Crystal & Space group & Functional & Result & observed \\
\hline
CuMnS$_2$(111) slab & No. 122 & DFT-r2SCAN & E$_{surf}$ 0.60 J/m² & - \\
iron thiogermanate & No. 82 & r²SCANh & calculated direct gap E$_g$^dir 1.90 eV; density 3.54 g/cm^3; ΔE vs. competing phases -52 meV atom⁻¹ & Fe2GeS4 (Pnma): band gap 1.36 eV (direct) \\
SrLu$_2$H$_4$O$_2$ & No. 164 & DFT-r2SCAN & shear modulus 47 GPa; elastic modulus (E) 118 GPa & - \\
GaAlSe2Br2 & Pm & DFT-r2SCAN & shear modulus 10 GPa; elastic modulus (E) 24 GPa & - \\